Computed values

Crystal, Symmetry, Case, Method, Remark, Result
alpha-germanium selenide, -, (100)-plane biaxial strain: -2%, rVV10, -, strain-induced change in total energy 5.945 meV atom⁻¹; mean in-plane stress (negative in compression) -2.010 GPa
WNb6C2N5, "P3m1, no. 156", (0001)-plane biaxial strain: +1.5%, MACE-MPA-0 (machine-learned potential), -, strain-induced change in total energy 8.765 meV atom⁻¹; mean in-plane stress (negative in compression) 8.279 GPa
monoclinic nickel diphosphide, -, (100)-plane biaxial strain: +0.8%, LDA, -, strain-induced change in total energy 2.546 meV atom⁻¹; mean in-plane stress (negative in compression) 3.630 GPa
InGaPAs, Pmm2, -0.5% biaxial strain in the (100) plane, PBE+D3(BJ), -, strain-induced change in total energy 0.511 meV atom⁻¹; mean in-plane stress (negative in compression) -0.675 GPa
Ga3In2As5, "R3m, no. 160", (0001)-plane biaxial strain: +1.5%, PBEsol, -, strain-induced change in total energy 4.450 meV atom⁻¹; mean in-plane stress (negative in compression) 1.861 GPa
CoMgO2, "Pmmm, no. 47", (100)-plane biaxial strain: +1%, rigid-ion Morse (force field), -, strain-induced change in total energy 1.941 meV atom⁻¹; mean in-plane stress (negative in compression) 3.219 GPa
BaSr2Ti3O9, P-3m1, +0.75% biaxial strain in the (0001) plane, rigid-ion Morse (force field), -, strain-induced change in total energy 1.606 meV atom⁻¹; mean in-plane stress (negative in compression) 2.747 GPa
Zn2Mg3O5, "R-3m, no. 166", -1.5% axial strain in the [0001] direction, PBEsol, -, strain-induced change in total energy 1.883 meV atom⁻¹; uniaxial stress (tension positive) -4.242 GPa
cesium calcium hydride, "Pm-3m, no. 221", (111)-plane biaxial strain: +2%, CHGNet 0.3.0 (machine-learned potential), -, strain-induced change in total energy 1.503 meV atom⁻¹; mean in-plane stress (negative in compression) 0.611 GPa
La2Sb, "I4/mmm, no. 139", (001)-plane biaxial strain: +0.8%, PET-OMAD-S (machine-learned potential), -, strain-induced change in total energy 0.932 meV atom⁻¹; mean in-plane stress (negative in compression) 0.589 GPa
WTiO5, "Pmn21, no. 31", -1% axial strain in the [010] direction, PBE, -, strain-induced change in total energy 0.618 meV atom⁻¹; uniaxial stress (tension positive) -1.512 GPa
SnTiBa2O6, "P4/mmm, no. 123", (001)-plane biaxial strain: +2.4%, PBEsol, -, strain-induced change in total energy 14.14 meV atom⁻¹; mean in-plane stress (negative in compression) 6.995 GPa
Pt8GeSi3, P2/m, +1% biaxial strain in the (001) plane, LDA, doubtful: it includes the strain energy of another functional's geometry, strain-induced change in total energy 6.007 meV atom⁻¹
lead metastannate, "Amm2, no. 38", -3% axial strain in the [001] direction, PBE, -, strain-induced change in total energy 6.668 meV atom⁻¹; uniaxial stress (tension positive) -4.971 GPa
Ru2TaTi, "P4/mmm, no. 123", -1% axial strain in the [001] direction, PET-OMat-S (machine-learned potential), -, strain-induced change in total energy 0.687 meV atom⁻¹; uniaxial stress (tension positive) -1.348 GPa
wurtzite ZnO, P63mc, -1.2% uniaxial strain along [0001], PBE, -, strain-induced change in total energy 0.814 meV atom⁻¹; uniaxial stress (tension positive) -1.613 GPa
Al8Ni4Co3Rh, "P4/mmm, no. 123", +1.5% [110]/[001] shear strain, PET-OMat-S (machine-learned potential), -, strain-induced change in total energy 1.059 meV atom⁻¹; shearing stress (τ) 1.849 GPa
2H-gallium antimonide, -, (10-10)-plane biaxial strain: -3%, PBE+D3(BJ), -, strain-induced change in total energy 19.06 meV atom⁻¹; mean in-plane stress (negative in compression) -3.538 GPa
In2Sc3Y2N7, "R3m, no. 160", (0001)-plane biaxial strain: +1%, PBEsol, -, strain-induced change in total energy 3.132 meV atom⁻¹; mean in-plane stress (negative in compression) 4.061 GPa; hole effective mass m_h* harmonically averaged over directions 0.643 m₀
InCuGeSe4, "I-4, no. 82", (001)-plane biaxial strain: +2%, PBE+D3(BJ), -, strain-induced change in total energy 2.183 meV atom⁻¹; mean in-plane stress (negative in compression) 0.701 GPa
Mo2SSeTe2, "P3m1, no. 156", "+1.5% (0001) biaxial strain, out-of-plane dimension fixed", SevenNet-0+D3(BJ) (machine-learned potential), -, strain-induced change in total energy 6.221 meV atom⁻¹; mean in-plane stress (negative in compression) 3.002 GPa
TaWS4, -, "sheet, +0.75% uniaxial strain in its plane, at right angles to a shortest lattice vector", MACE-MPA-0 (machine-learned potential), -, strain-induced change in total energy 0.555 meV atom⁻¹; 2D uniaxial stress σ (positive in tension) 0.776 N/m
Pt6MgCaO8, "Pm-3, no. 200", (110)-plane biaxial strain: +1%, MACE-MPA-0 (machine-learned potential), -, strain-induced change in total energy 1.453 meV atom⁻¹; mean in-plane stress (negative in compression) 2.014 GPa
GaInSe2, "P3m1, no. 156", +3% axial strain in the [11-20] direction, PET-MAD-S 1.6+D3(BJ) (machine-learned potential), -, strain-induced change in total energy 4.794 meV atom⁻¹; uniaxial stress (tension positive) 1.903 GPa
MoWS4, -, "free-standing 2D crystal, isotropic in-plane strain of +1%", PBEsol, -, strain-induced change in total energy 2.848 meV atom⁻¹; average in-plane stress (tensile positive) 1.725 N/m
InAlN2, R3m, +1.6% uniaxial strain along [0001], revTPSS, -, strain-induced change in total energy 2.870 meV atom⁻¹; uniaxial stress (tension positive) 4.762 GPa
YSc6N7, C2/m, -1% biaxial strain in the (010) plane, MACE-MPA-0+D3(BJ) (machine-learned potential), -, strain-induced change in total energy 3.427 meV atom⁻¹; mean in-plane stress (negative in compression) -4.795 GPa
TiWAs2, Imm2, +0.5% biaxial strain in the (010) plane, PBEsol, -, strain-induced change in total energy 0.488 meV atom⁻¹; mean in-plane stress (negative in compression) 1.087 GPa
In2GeSiO7, Cm, -1.5% biaxial strain in the (001) plane, MACE-MPA-0 (machine-learned potential), -, strain-induced change in total energy 2.904 meV atom⁻¹; mean in-plane stress (negative in compression) -2.372 GPa
WMo2N3, C2/m, +1.2% uniaxial strain along [001], SevenNet-0 (machine-learned potential), -, strain-induced change in total energy 3.222 meV atom⁻¹; uniaxial stress (tension positive) 8.434 GPa
ZrPCl, "P3m1, no. 156", (0001)-plane biaxial strain: +1.2%, PBE+D3(BJ), -, strain-induced change in total energy 2.003 meV atom⁻¹; mean in-plane stress (negative in compression) 1.434 GPa
layered lithium cobalt oxide, "R-3m, no. 166", "+3% (0001) biaxial strain, out-of-plane dimension fixed", MACE-MPA-0 (machine-learned potential), -, strain-induced change in total energy 15.83 meV atom⁻¹; mean in-plane stress (negative in compression) 8.560 GPa